Calculated properties

a-Ga-Zn-O (cation ratio Ga:Zn = 1:5), O atom (bonded to 4 Zn; 3.86 Å from the defect) at an O vacancy (charge 0; the missing O was bonded to 4 Zn; nearest metals Zn at 1.5 Å, Zn at 1.8 Å, Zn at 1.9 Å, Zn at 2.5 Å and Zn at 3.3 Å); DFT-r2SCAN (remark: not checked against measurements; a learned potential made the glass; with the core hole its sign may differ); initial-state contribution to the O 1s binding energy shift from the average over O atoms in the defect-free film: -0.14 eV; initial-state oxygen 1s core-electron binding energy minus that of the same atom without the defect: 0.28 eV
amorphous In-Ga-Zn-O (In:Ga:Zn = 2:1:2), O atom (bonded to 2 In and 1 Zn; to 2 In and 2 Zn without the defect; 3.98 Å from the defect) at interstitial H (charge -1; as a hydroxyl; nearest metals Zn at 2.3 Å, Zn at 2.4 Å, In at 2.4 Å, Zn at 2.5 Å and Ga at 3.3 Å); DFT-r2SCAN (remark: not checked against measurements; a learned potential made the glass; it may ionize in a larger cell; metals trap two of the electrons, and in HSE06 such forms are almost never as stable as charge +1; without the cell's charged background, about 0.2 eV higher per unit of positive charge; with the core hole its sign may differ); initial-state contribution to the O 1s binding energy shift from the average over O atoms in the defect-free film: -0.21 eV; initial-state oxygen 1s core-electron binding energy minus that of the same atom without the defect: -0.55 eV